Simulation summary

- CuSe in P4₂/mmc, tetragonal: GGA-PBEsol second-order elastic constant C44 -4.83 GPa
- Ti₂V in P-6m2, hexagonal: SevenNet-0 (machine-learned potential) second-order elastic constant C44 11.11 GPa, isotropic Poisson ratio (VRH) 0.422, speed of sound (longitudinal, polycrystalline) 5.200 km/s, transverse sound velocity v_t of the polycrystalline aggregate 1.905 km/s, Debye temperature from elastic wave velocities 256.4 K
- In2NP in P-4m2: r²SCAN second-order elastic constant C44 51.47 GPa, isotropic Poisson ratio (VRH) 0.320, empirically predicted hardness H_V 5.884 GPa, speed of sound (longitudinal, polycrystalline) 5.099 km/s, transverse sound velocity v_t of the polycrystalline aggregate 2.623 km/s, Debye temperature from elastic wave velocities 321.5 K
- Li₄Ag₂ZnSi in R3m, rhombohedral: MACE-MPA-0 (machine-learned potential) second-order elastic constant C44 21.03 GPa, isotropic Poisson ratio (VRH) 0.278, speed of sound (longitudinal, polycrystalline) 4.251 km/s, transverse sound velocity v_t of the polycrystalline aggregate 2.356 km/s, Debye temperature from elastic wave velocities 315.7 K
- RuNiPt2 in P4/mmm: PET-OMat-S (machine-learned potential) second-order elastic constant C44 110.2 GPa, isotropic Poisson ratio (VRH) 0.320, speed of sound (longitudinal, polycrystalline) 4.771 km/s, transverse sound velocity v_t of the polycrystalline aggregate 2.457 km/s, Debye temperature from elastic wave velocities 339.5 K
- TiSiO₄ in I4₁md, tetragonal: MACE-MPA-0 (machine-learned potential) second-order elastic constant C44 156.0 GPa, isotropic Poisson ratio (VRH) 0.258, speed of sound (longitudinal, polycrystalline) 10.19 km/s, transverse sound velocity v_t of the polycrystalline aggregate 5.818 km/s, Debye temperature from elastic wave velocities 915.0 K
- ThGeSe in I4/mmm, tetragonal: GGA-PBEsol second-order elastic constant C44 55.44 GPa, isotropic Poisson ratio (VRH) 0.267, speed of sound (longitudinal, polycrystalline) 4.351 km/s, transverse sound velocity v_t of the polycrystalline aggregate 2.454 km/s, Debye temperature from elastic wave velocities 284.4 K
- Na₂ZnTaO₄ in P-6m2, hexagonal: SevenNet-l3i5 (machine-learned potential) second-order elastic constant C44 21.10 GPa, isotropic Poisson ratio (VRH) 0.390